First-principles data

HSE06 gives β-gallium(III) oxide(001) surface in C2/m (t$_{film}$ = 22.3 Å) a theoretical band gap E$_{g}$ of 3.02 eV. When bulk Ga2O3 (β, C2/m) is measured, the optical gap is 4.7 eV (single crystal, (001) face, UV transmission).
HSE06 gives the (110) surface of tetragonal GeS2 in I-42d (5.9 Å film) a theoretical band gap E$_{g}$ of 3.06 eV. Measurements on bulk GeS2 (amorphous) find an optical gap of 3.2 eV (298 K, approximate).
WC predicts that a (110) film of MgTaN2 (about 9 Å thick ({100} on the underlying cubic axes), with Cd for the outermost Mg) has a theoretical band gap E$_{g}$ of 0.00 eV.
rev-vdW-DF2 predicts that pseudobrookite magnesium dititanate(001) surface (t$_{film}$ = 5.1 Å) has a theoretical band gap E$_{g}$ of 2.70 eV. Experimentally, bulk MgTi2O5 (pseudobrookite, Cmcm) has a band gap of 3.4 eV.
LDA gives AlAsGa$_{2}$InP$_{3}$ in Cm a theoretical band gap E$_{g}$ of 0.90 eV.
HSE06@PBE predicts that Li$_{3}$Na$_{3}$Sb$_{2}$(11$\bar{2}$0) surface in P3m1 (t$_{film}$ = 10.1 Å) has a theoretical band gap E$_{g}$ of 1.26 eV.
HSE06@PBE predicts that the (110) surface of rock-salt LiCl in Fm-3m (16.1 Å film) has a theoretical band gap E$_{g}$ of 6.40 eV. When bulk LiCl (rock salt, Fm-3m) is measured, the band gap is 9.4 eV (mostly low-temperature values).
PBE+D3(BJ) predicts that the (100) surface of InAl2P3 in Cmc21 (6.0 Å film) has a theoretical band gap E$_{g}$ of 1.34 eV.
LDA predicts that Ag$_{3}$Pd in Pm$\bar{3}$m has a theoretical band gap E$_{g}$ of 0.00 eV.
LDA gives alpha-cadmium sulphate(100) surface (t$_{film}$ = 13.0 Å) a theoretical band gap E$_{g}$ of 2.75 eV.
PBE gives AuCu3-type LaPb$_{3}$(111) surface (t$_{film}$ = 11.5 Å) a theoretical band gap E$_{g}$ of 0.00 eV. In the lab, bulk LaPb3 (Cu3Au type, Pm-3m) shows a band gap of 0 eV (a metal, no gap).
LDA gives the (0001) surface of Al2S3 in R-3c (10.9 Å film) a theoretical band gap E$_{g}$ of 1.24 eV. When bulk Al2S3 (α, P61) is measured, the band gap is 4.1 eV (300 K).